I-copper tungsten sulfide
functional: DFT (LDA)
average volume per atom: 19 Å^3/atom

scheelite lutetium niobate (I41/a)
functional: DFT (r2SCAN)
average volume per atom: 12 Å^3/atom

In2Ga2S3Se (P3m1)
functional: r2SCAN+D3(BJ)
directional harmonic mean hole mass ⟨1/mh*⟩⁻¹: 0.512 m_0

W-Ru-Rh-Pt compound WRuRhPt (Pmmm)
functional: DFT (PBEsol)
formation energy per atom: -0.2 eV per atom

PdPt3Ge4 (Pm)
functional: rSCAN
remark: doubtful: it includes the strain energy of another functional's geometry
formation energy per atom: -0.5 eV per atom

In-Sn-Cu compound InSnCu4 (F-43m)
functional: SCAN
remark: doubtful: it includes the strain energy of another functional's geometry
formation energy per atom: 0.0 eV per atom

Cu-Zn compound CuZn5 (R32)
functional: SevenNet-l3i5 (machine-learned potential)
remark: doubtful: it relaxed to a cell whose proportions differ from the given one's by over 8%; without LO-TO splitting
ω_max(Γ): 174 cm-1

Hf2SnN MAX phase (P63/mmc)
functional: MACE-MPA-0 (machine-learned potential)
remark: without LO-TO splitting
ω_max(Γ): 345 cm-1

ScYN2 (P4/nmm)
functional: DFT (PBEsol)
elastic stiffness c44: 137.7 GPa
VRH Poisson's ratio: 0.198
longitudinal acoustic velocity (polycrystalline average): 8.386 km/s
polycrystalline transverse sound velocity: 5.146 km/s
Debye temperature (elastic): 722.1 K

KNa2TlBrCl3 (Pm)
functional: DFT (r2SCAN)
formation energy per atom: -1.8 eV per atom

CsIrSe2 (cesium iridium selenide) (P-3m1)
functional: hybrid DFT (HSE06)
elastic stiffness c13: 31.57 GPa
elastic stiffness c33: 100.2 GPa
elastic stiffness c44: 27.99 GPa
VRH Poisson's ratio: 0.259
longitudinal acoustic velocity (polycrystalline average): 3.778 km/s
polycrystalline transverse sound velocity: 2.155 km/s

Li2GeTe3 (Imm2)
functional: DFT (r2SCAN)
average volume per atom: 30 Å^3/atom

NbSi5C6 (P3m1)
functional: DFT (r2SCAN)
density of electronic states g(E) within roughly 0.4 eV on either side of the Fermi level: 0.181 states/eV per atom

Ti2VC3 (Immm)
functional: DFT (PBEsol)
formation energy per atom: -0.8 eV per atom

ordered Si2.5Ge0.5C2 (I-4)
functional: r2SCANh
theoretical band-gap energy: 1.7 eV

La6LuScO2 (lanthanum lutetium scandium oxide) (Fm-3m), +1% biaxial strain parallel to (001)
functional: MACE-MPA-0 (machine-learned potential)
remark: without LO-TO splitting
ω_max(Γ): 284 cm-1

Ga3AlPSb3 (Cm)
functional: vdW-DF-cx
remark: doubtful: it includes the strain energy of another functional's geometry
formation energy per atom: -0.2 eV per atom

KBaHgSb (potassium barium mercury antimonide) (F-43m)
functional: DFT (r2SCAN)
formation energy per atom: -0.8 eV per atom

Mn2As (dimanganese arsenide) (P4/nmm), uniaxial ε_[100] = +3%, ε⊥ = 0
functional: DFT (r2SCAN)
remark: without LO-TO splitting
ω_max(Γ): 254 cm-1

Sc2ZrInO (scandium zirconium indium oxide) (P4/mmm)
functional: DFT (r2SCAN)
cell parameter a: 4.374 Å
unit-cell parameter c: 4.625 Å
D_calc: 5.854 g/cm3
mean NN distance: 2.393 Å
average distance from O to its 6 nearest neighbors: 2.229 Å

BeAu2Br4 (beryllium gold bromide) (I-42m)
functional: SCAN+rVV10
me*: 0.24 m_0

ordered Si0.5Sn0.25Ge0.25 (Cc), uniaxial ε_[001] = +2%, ε⊥ = 0
functional: hybrid DFT (HSE06)
softest optical mode frequency at q = 0 (negative if unstable): 81.59 cm-1

NbIrCo (P63/mmc)
functional: PET-OMAD-S (machine-learned potential)
softest optical mode frequency at q = 0 (negative if unstable): 110.4 cm-1

In3P2As (P63mc)
functional: DFT (r2SCAN)
average volume per atom: 27 Å^3/atom